First-principles data

wurtzite gallium nitride, (F$_\text{N}$ + F$_\text{N}$) complex, charge +1, spin 1/2, about C1 symmetry, nucleus: Ga with 3 N at 1.93 to 1.96 Å, 3.09 Å from the atom with the most spin by DFT-HSE06 (remark: this charge is never the stable one) -> nuclear quadrupole coupling constant (NQCC) of gallium-69 48.1 MHz, quadrupolar asymmetry parameter η$_{Q}$ 0.14, net unpaired spin inside the atomic Voronoi polyhedron 0.133 electrons, local s-channel spin population (PAW-sphere projection) 0.028 electrons, p-orbital spin population in the atom's PAW sphere 0.044 electrons, d-orbital spin population in the atom's PAW sphere 0.006 electrons